* Ag3CuAl8 in C222: r2SCAN (remark: doubtful) DOS within ~0.4 eV of EF 0.292 states/eV per atom
* Ag5NiSn2 in Pm, +3.6% biaxial strain in the (100) plane, other dimensions held: PBEsol DOS within ~0.4 eV of EF 0.418 states/eV per atom, strain energy per atom 28.52 meV atom⁻¹, average of the two in-plane principal stresses (tension taken as positive) 6.569 GPa
* WV3Se2Te6 in P3m1: PBE DOS within ~0.4 eV of EF 0.503 states/eV per atom, spin polarisation in the vicinity of the Fermi level -16.32 %, largest local magnetic moment (spin contribution) 0.790 μB
* CrAl5 in P6322, +1.5% (0001) biaxial strain, out-of-plane dimension fixed: SCAN DOS within ~0.4 eV of EF 0.314 states/eV per atom
* Zr4GeSb7 in Pm, -0.8% equibiaxial strain in (001): PBEsol DOS within ~0.4 eV of EF 0.292 states/eV per atom, strain energy per atom 1.953 meV atom⁻¹, average of the two in-plane principal stresses (tension taken as positive) -1.650 GPa
* HfNb3O8 in C2/m: r2SCAN DOS within ~0.4 eV of EF 0.530 states/eV per atom
* HfNb2C3 in C2/m: PBEsol DOS within ~0.4 eV of EF 0.320 states/eV per atom
* VW3Ge2Si6 in Cm, +1% equibiaxial strain in (100): PBE DOS within ~0.4 eV of EF 0.264 states/eV per atom
* PtCo7Ge7Si in Cm, -3% (010) biaxial strain, out-of-plane dimension fixed: RPBE (remark: doubtful) DOS within ~0.4 eV of EF 0.534 states/eV per atom
* WMo2ReSe8 in Pmm2: rev-vdW-DF2 DOS within ~0.4 eV of EF 0.227 states/eV per atom
* Nb2WCrN4 in Amm2: optB88-vdW DOS within ~0.4 eV of EF 0.389 states/eV per atom, spin polarisation in the vicinity of the Fermi level 47.07 %, largest local magnetic moment (spin contribution) 1.397 μB
* Au2Co7Sn3 in P3m1: WC DOS within ~0.4 eV of EF 1.115 states/eV per atom, spin polarisation in the vicinity of the Fermi level -60.34 %, largest local magnetic moment (spin contribution) 1.634 μB